DFT results

Calculations on monoclinic BaS2 (barium disulfide) [No. 15] (+4.5% shear deformation between [100] and [010]) with PBE yield a ΔE vs. the undeformed cell of 2.234 meV atom⁻¹ and a shearing stress of 0.532 GPa.
With LDA, we obtain for hexagonal WVSe2Te2 [No. 187] (using the WMoSe2Te2 cell parameters) a magnetic moment per atom of 0.12 Bohr magnetons per atom.
With PW91, we obtain for hexagonal Co3Au3Sn2 [No. 187] a DOS within ~0.2 eV of EF of 1.039 states/eV per atom, a spin polarization near EF of -57.74 % and a largest local magnetic moment (spin contribution) of 1.145 μB.
Calculations on tetragonal molybdenum monoboride ((110) plane strained biaxially by -2.4%) with LDA yield an a-axis lattice constant of 3.074 Å, a c of 16.43 Å, a ρ of 9.143 g/cm3, a mean nearest-neighbour (NN) spacing of 2.037 Å, a shortest B nearest-neighbour distance of 1.832 Å and a first-shell B bond distance (max.) of 1.832 Å. Experiment gives unstrained MoB (MoB type, I41/amd) a = 3.11 Å. Experiment gives unstrained MoB (α, I41/amd) a density of 8.65 g/cm³.